Computed values

Calculations on Cl4 Cs1 H2 K1 (space group I422, #97) with HSE06 yield a computed Eg^dir of 6.553 eV.

With r2SCAN, we obtain for InAl3N2As2 (space group R3m) a mass per unit volume of 4.446 g/cc, a nearest-neighbor distance averaged over all atoms of 2.075 angstrom, a length of lattice vector a of 3.657 angstrom, a length of lattice vector c of 36.15 angstrom and an average nearest-neighbor distance at the 4-coordinate N site of 2.116 angstrom.

With HSE06, we obtain for Pt6 Ti1 Y1 (space group P4/mmm, #123) a volume per atom of 16 Å3/atom.

With r2SCAN, we obtain for As1 Ba1 Hf1 O8 P1 (space group Cm, #8) (biaxially strained by +1.6% in the (100) plane) (remark: doubtful) a mh* (harmonic average over directions) of 3.776 m_0.

Calculations on rhombohedral double perovskite Ba₂BiTaO₆ (strained +3.6% in shear between [1-100] and [0001]) with HSE06+BSE yield a n at 589 nm including e–h interaction of 2.456.

With PBEsol, we obtain for Pt1 Pu1 (space group R-3m, #166) (remark: not the ground state) a mass per unit volume of 20.50 g/cc, a nearest-neighbor distance averaged over all atoms of 2.827 angstrom, a length of lattice vector a of 2.827 angstrom, a length of lattice vector c of 15.42 angstrom and a minimum Pt–neighbor distance d_min of 2.827 angstrom.

With HSE06+D3, we obtain for Br2 Cl2 Na1 Tl1 (space group Cm, #8) a computed Eg^dir of 2.871 eV.

With r2SCAN, we obtain for Fe1 Ir3 (space group I4/mmm, #139) a length of lattice vector a of 3.812 angstrom, a length of lattice vector c of 7.589 angstrom, a mass per unit volume of 19.05 g/cc and a nearest-neighbor distance averaged over all atoms of 2.689 angstrom. When Fe1 Ir3 (chengdeite, Pm-3m) is measured, the density is 19.3 g/cm³ (X-ray density).

With LDA, we obtain for Ta3 W1 (space group Immm, #71) a density of states within about 0.2 eV of the Fermi energy of 0.927 states/eV per atom and a mean Fermi speed of 5.196 10⁵ m/s.

Calculations on C₁₂H₁₀Cl₂ZnN₂O₄ (space group P-1, #2) (keeping the C₁₂H₁₀Cl₂HgN₂O₄ lattice) with LDA (remark: doubtful) yield an electron effective mass of 5.49 m_0.

With r2SCAN+D3(BJ), we obtain for Pb1 Te2 Zn1 (space group R3m, #160) (biaxially strained by -2% in the (0001) plane) a lowest optical phonon frequency at Γ (imaginary shown as negative) of 24.10 cm-1.

With rVV10, we obtain for Ti2NbMoSe8 (space group Cm) a net magnetic moment μ of 0.1 μB per atom.